Calculated properties

formula  symmetry  system  method  remark  result
ThSi2-type YSi2  I41/amd  Hf substituting for Y, 1 in 10  DFT (PBEsol)  -  substitution energy 1.37 eV
TlCdCrCl6  P312  (11-20) surface, 6.5 Å film  DFT (r2SCAN)  -  net magnetic moment 0.33 μB per atom
Sr3Mg2Al4  C2/m  (110) surface, 8.8 Å film  DFT (PBEsol)  -  work function 3.06 eV
ScPt4Al3  R-3m  -  MACE-MPA-0 (machine-learned potential)  -  lowest optical phonon at the zone centre (negative if imaginary) 53.56 cm⁻¹
Sb4Te3  R-3m, #166  Be_{Sb} (6-fold site), 1 out of 16  DFT (r2SCAN)  doubtful  lattice constant c 43.56 Å
CuAu-ordered CuInS2  P-4m2, #115  -  DFT-LDA  -  shear modulus (Hill average) 28.05 GPa; Young's modulus (Hill average) 75.59 GPa; elastic constant C11 132.3 GPa; elastic constant C12 45.71 GPa; elastic constant C13 70.31 GPa
Cs2SeF2Cl4  I4/mmm  S substituting for Cl, 1 in 16  DD-r2SCANH  -  calculated gap between filled and empty levels 3.531 eV; net spin moment of the cell 1 μB; largest spin moment on one atom 0.551 μB
Mn2Ga2S5  P-3m1  neutral H interstitial, 36-atom cell  rVV10  not the ground state; doubtful: the moment doesn't fit the electron count, so bands are partly filled on this k-mesh  density of states within about 0.4 eV of the Fermi level 0.285 states/eV per atom; spin polarisation near the Fermi level 20.11 %; net spin moment of the cell 37.23 μB; largest spin moment on one atom 4.214 μB
Li3AlGa2O6  C2/m, #12  -  DFT-LDA  doubtful: it includes the strain energy of another functional's geometry  formation energy -2.56 eV per atom
Na4NpO5  I4/m, #87  Cl_{O} (6-fold site), 1 out of 15  DFT (PBEsol)  -  net spin moment of the cell 4 μB; largest spin moment on one atom 1.278 μB
MgTlF3  Pm-3m  Cd substituting for Tl, 1 in 8  DFT (PBEsol)  -  net spin moment of the cell 1 μB; largest spin moment on one atom 0.486 μB
ZrFeCo4  F-43m, #216  Pt_{Fe}, 1 out of 4  r2SCAN+rVV10  -  substitution energy -1.22 eV
CsAcCl4  Fd-3m, #227  -  hybrid DFT (HSE06)  -  volume 34.9 Å³ per atom
Hf2ZrAl  P4/mmm  neutral Zr vacancy, 32-atom cell, from the pure elements  DFT (PBEsol)  -  formation energy 2.40 eV
Ir3PtNi4Si8  Pm, #6  V_{Ir}^{×} (next to 4 Ir and 6 Si), pure-element reservoirs, 32-atom supercell  hybrid DFT (HSE06)  doubtful: it includes the strain energy of another functional's geometry  formation energy 2.32 eV
TaPt4  I4/m, #87  -  r2SCAN+SOC  -  density of states within about 0.4 eV of the Fermi level 0.873 states/eV per atom
In5Al3As2Sb6  Pm, #6  Te_{As} (next to 3 Al and 1 In), 1 out of 4  hybrid DFT (HSE06)  -  calculated widest gap near the Fermi level 0.620 eV; calculated gap between filled and empty levels 0.000 eV
(100) LaCuZnGa2 surface  I-4m2, #119  4.3-Å-thick slab  DFT-LDA  -  work function 4.09 eV
(10-10) Sc6RhAs2 surface  P-62m, #189  6.3-Å-thick slab  hybrid DFT (HSE06)  -  density of states within about 0.2 eV of the Fermi level 0.674 states/eV per atom
Nb6CN5  P-6m2  Sn substituting for Nb (site 1 of 3), 1 in 24  DFT (r2SCAN)  -  density of states within about 0.4 eV of the Fermi level 0.308 states/eV per atom
RbKSc2S4  P-6m2  Lu substituting for Sc, 1 in 8  DFT (r2SCAN)  -  substitution energy -0.36 eV
Nb3Ir  Pm-3n  -  hybrid DFT (HSE06)  -  density of states within about 0.4 eV of the Fermi level 0.498 states/eV per atom
Nb4GeSe8  C2/m  sheet, 2 layers  vdW-DF2  -  density of states within about 0.2 eV of the Fermi level 0.592 states/eV per atom
Sb4SiSe7S  R3m, #160  -  MN15-L  -  median energy of the optical transitions 3.707 eV
(010) RbSbF3Br surface  P-1, #2  13.6-Å-thick slab  HISS  -  ionization potential 6.93 eV
YAu8Al2  C2/m, #12  La_{Y}, 1 out of 4  DFT (PBEsol)  -  density of states within about 0.4 eV of the Fermi level 0.289 states/eV per atom
TaNb2Ge2  P4/mbm  (100) surface, 3.4 Å film  hybrid DFT (HSE06)  -  density of states within about 0.2 eV of the Fermi level 0.682 states/eV per atom
Ga2Al4P3As3  Pm, #6  Sn_{As} (site 3 of 3), 1 out of 6  DFT (PBEsol)  doubtful: the moment doesn't fit the electron count, so bands are partly filled on this k-mesh  net spin moment of the cell 0.553 μB; largest spin moment on one atom 0.131 μB
(0001) Bi3Se3O surface  P63/m, #176  12.1-Å-thick slab  DFT (r2SCAN)  -  density of states within about 0.2 eV of the Fermi level 0.367 states/eV per atom
Mo5Ag  P2/m, #10  -  DFT (r2SCAN)  -  density of states within about 0.2 eV of the Fermi level 0.574 states/eV per atom
Au5Zn4Ge  P4/mmm, #123  V_{Au}^{×} (site 1 of 3), 40 atoms per supercell  DFT (PBEsol)  -  density of states within about 0.4 eV of the Fermi level 0.254 states/eV per atom
WC-type ZrSe  P-6m2  -  BEEF-vdW  -  density of states within about 0.4 eV of the Fermi level 0.204 states/eV per atom